the gas-phase dissociative ionization e⁻ + PtOCl2 → PtOCl⁺ + Cl + 2 e⁻ was studied in PBE0-D3(BJ)//ωB97X-D3(BJ) (remark: not checked against measurements; a ground state's spin is unsure), where its thermochemical onset at 0 K equals 12.66 eV.

Within r2SCAN-D4//ωB97X-D3(BJ), the gas-phase ion-pair formation e⁻ + MoCl(PMe3)2 → MoCl(PMe3)⁻ + PMe3⁺ + e⁻ (remark: not checked against measurements) is found to have a thermochemical onset at 0 K of 8.18 eV.

Within CCSD(T)//ωB97X-D3(BJ), the gas-phase dissociative electron attachment e⁻ + BMe2(SiCl3) → BMe2⁻ + SiCl3 (remark: not checked against measurements) is found to have a thermochemical onset at 0 K of 3.71 eV.

Within B2GP-PLYP-D3(BJ)//ωB97X-D3(BJ), the gas-phase dissociative electron attachment e⁻ + SbH2(SMe) → SbH(SMe) + H⁻ (remark: not checked against measurements) is found to have a thermochemical onset at 0 K of 2.06 eV.

the gas-phase dissociative electron attachment e⁻ + Si(vinyl)Cl → SiCl⁻ + C2H3 was studied in PBE0-D3(BJ)//ωB97X-D3(BJ) (remark: not checked against measurements), where its thermochemical onset at 0 K equals 2.20 eV.

the gas-phase dissociative ionization e⁻ + MoCp(CO)2 → MoCp(CO) + CO⁺ + 2 e⁻ was studied in PBE0-D3(BJ)//ωB97X-D3(BJ) (remark: not checked against measurements; a ground state's spin is unsure), where its thermochemical onset at 0 K equals 16.19 eV.

the gas-phase dissociative ionization e⁻ + MoCl(OEt) → Mo(OEt)⁺ + Cl + 2 e⁻ was studied in B2GP-PLYP-D3(BJ)//ωB97X-D3(BJ) (remark: not checked against measurements), where its thermochemical onset at 0 K equals 11.30 eV.

Within PBE0-D3(BJ)//ωB97X-D3(BJ), the gas-phase dissociative ionization e⁻ + Cu(acac)(SMe2) → Cu(SMe2) + acac⁺ (rearranged) + 2 e⁻ (acac: acetylacetonato) (remark: not checked against measurements) is found to have a thermochemical onset at 0 K of 12.43 eV.

the gas-phase ion-pair formation e⁻ + W(OMe) → W⁺ + OCH3⁻ + e⁻ was studied in PBE0-D3(BJ)//ωB97X-D3(BJ) (remark: not checked against measurements; a ground state's spin is unsure), where its thermochemical onset at 0 K equals 9.98 eV.

IF$_{4}$⁻ formation by electron attachment to gas-phase IF$_{5}$ with loss of a neutral fluorine atom was studied in B2GP-PLYP-D3(BJ)//ωB97X-D3(BJ) (remark: not checked against measurements), where its thermochemical onset at 0 K equals -1.15 eV.

Within B2GP-PLYP-D3(BJ)//ωB97X-D3(BJ), the gas-phase dissociative ionization e⁻ + Rh(CO)(NO) → Rh(CO)⁺ + NO + 2 e⁻ (remark: not checked against measurements) is found to have a thermochemical onset at 0 K of 10.76 eV.

the gas-phase dissociative electron attachment e⁻ + AlMe(iBu) → Al(iBu) + CH3⁻ was studied in B2GP-PLYP-D3(BJ)//ωB97X-D3(BJ) (remark: not checked against measurements), where its thermochemical onset at 0 K equals 1.96 eV.

Within B2GP-PLYP-D3(BJ)//ωB97X-D3(BJ), dissociative ionization of gaseous WOCl$_{4}$(C$_{2}$H$_{4}$) to WOCl$_{4}$⁺ + C$_{2}$H$_{4}$ + 2e⁻ by electron impact (remark: not checked against measurements) is found to have a thermochemical onset at 0 K of 10.64 eV.

dissociative electron ionisation of an isolated IrCl4 molecule giving neutral IrCl3, Cl⁺ and 2 outgoing electrons was studied in CCSD(T)//ωB97X-D3(BJ) (remark: not checked against measurements), where its thermochemical onset at 0 K equals 15.06 eV.

dissociative electron attachment to gas-phase NSi$_{2}$H$_{6}$ yielding H⁻ and SiH$_{3}$NSiH$_{2}$ (parent molecule: disilylaminyl radical) was studied in B2GP-PLYP-D3(BJ)//ωB97X-D3(BJ) (remark: not checked against measurements), where its thermochemical onset at 0 K equals 1.09 eV.

Within ωB97M-V//ωB97X-D3(BJ), the gas-phase dissociative ionization e⁻ + SnCl2(NMe2) → SnCl(NMe2) + Cl⁺ + 2 e⁻ (remark: not checked against measurements) is found to have a thermochemical onset at 0 K of 15.20 eV.

the gas-phase dissociative ionization e⁻ + IrCp(PH3) → IrCp + PH3⁺ + 2 e⁻ was studied in ωB97M-V//ωB97X-D3(BJ) (remark: not checked against measurements), where its thermochemical onset at 0 K equals 12.14 eV.

the gas-phase reaction e + Cu(CO) → Cu⁺ + CO + 2e was studied in ωB97M-V//ωB97X-D3(BJ) (remark: not checked against measurements), where its thermochemical onset at 0 K equals 8.03 eV.

Within r2SCAN-D4//ωB97X-D3(BJ), the gas-phase dissociative electron attachment e⁻ + In(hfac) → In + hfac⁻ (hfac: hexafluoroacetylacetonato) (remark: not checked against measurements) is found to have a thermochemical onset at 0 K of 0.25 eV.

the gas-phase dissociative ionization e⁻ + EtSH → CH2SH + CH3⁺ + 2 e⁻ (parent molecule: ethanethiol) was studied in r2SCAN-D4//ωB97X-D3(BJ) (remark: not checked against measurements), where its thermochemical onset at 0 K equals 13.32 eV.

the gas-phase dissociative ionization e⁻ + Cu(OMe) → Cu⁺ + OCH3 + 2 e⁻ was studied in ωB97M-V//ωB97X-D3(BJ) (remark: not checked against measurements), where its thermochemical onset at 0 K equals 10.16 eV.

dissociative ionization of gaseous SnCl$_{4}$(NH$_{3}$) to SnCl$_{4}$⁺ + NH$_{3}$ + 2e⁻ by electron impact was studied in ωB97M-V//ωB97X-D3(BJ) (remark: not checked against measurements), where its thermochemical onset at 0 K equals 11.88 eV.

Within ωB97M-V//ωB97X-D3(BJ), dissociative electron capture by V(OH) to form V + OH⁻ in the gas phase (remark: not checked against measurements; a ground state's spin is unsure) is found to have a thermochemical onset at 0 K of 2.59 eV.

Within PBE0-D3(BJ)//ωB97X-D3(BJ), the gas-phase ion-pair formation e⁻ + GaMe(NMe3) → Ga(NMe3)⁺ + CH3⁻ + e⁻ (remark: not checked against measurements) is found to have a thermochemical onset at 0 K of 7.37 eV.